Computed values

formula & symmetry & theory & result & experimental value \\
\hline
Co$_2$CrGe(331) surface & Fm$\bar{3}$m & r2SCAN & surface energy 2.38 J/m2 & - \\
K3Al12O4N10 & P-42m & r2SCAN & E$_{form}$ -1.78 eV per atom & - \\
beta-BBO & - & r2SCAN+rVV10 & E$_{form}$ -2.93 eV per atom & - \\
lutetium pyrosilicate & P2$_1$/c & r2SCAN & crystallographic density D$_x$ 6.30 g/cm^3; energy relative to the most stable decomposition products -19 meV atom⁻¹; cohesive energy 6.93 eV per atom & Lu2Si2O7 (thortveitite type, monoclinic, C2/m): density 6.23 g/cm³ \\